[one-shot HSE06 on r²SCAN+rVV10 orbitals and geometries] unsupported 6-cation-layer (100) slab cleaved from ferroelectric o-HfO2 (Pca21), polar axis c, 1×2 cell, bare, doped with 1 Be for Hf and 1 O vacancy per 51 Å² cell, dopants in the outermost cation layer (remark: the same calculation in r2SCAN+rVV10 missed its lab check; the doped film is only metastable; the doped film is only metastable with the dopants in the middle; includes a rearrangement of a face with the dopants in the middle): E(Be at site) − E(Be at mid-film), negative if favorable = -1.758 eV per Be
[LDA on r²SCAN+rVV10 geometries] free-standing wurtzite (P6_3mc) ZnO(10-10) slab with 6 cation layers, 2×1 cell, bare, doped with 1 Be for Zn per 34 Å² cell, dopants in the second cation layer (remark: the same calculation in r2SCAN+rVV10 missed its lab check): E(Be at site) − E(Be at mid-film), negative if favorable = -0.026 eV per Be